Task: estimate the transition-state theory on HSE06-D3(BJ)//r²SCAN+rVV10 result for the reaction O-H* + Ru(acac)2(CO)2 → O-Ru(acac)(CO)2* + Hacac (Ru(acac)2(CO)2 = bis(acetylacetonato)dicarbonylruthenium) at a full inhibitor layer of (dimethylamino)trimethylsilane (bound by SiMe3(NMe2) + H* → SiC3H9* + C2H7N; 2.8 per nm²) on a-SiO₂ slab with 4.1 surface OH per nm² (in-plane cell area 1.45 nm², pressure of the gas 10 Pa) (remark: not checked against measurements; from a constrained structure, not a true saddle; one patch of a glass that a learned potential made; the slab has a lower form; with estimated vibrations).
Answer: common logarithm of the forward reaction rate coefficient (per second, from the adsorbed state) at 250 °C -29.8